First-principles data

Calculations on heavily doped Si (Fd-3m) with Ti substituting for 1.56% of the host atoms (7.7×10²⁰ cm⁻³) (periodically repeated neutral dopants, lattice constants fixed at the undoped r2SCAN values, no SOC) with HSE06 on r²SCAN geometries (remark: not checked against measurements) yield a zone-folding-corrected conduction-band group velocity relative to the undoped band's, at the Fermi level that one electron per dopant would give of 0.85, a retained spectral weight (unfolded conduction band, at the level for 1 electron/dopant) of 58 %, a Ti character of the CB (at EF for 1 e⁻ per dopant) of 36 % and a percentage contribution of the replaced atom to the undoped conduction band, at the level it would fill to if each dopant gave one electron of 1.6 %.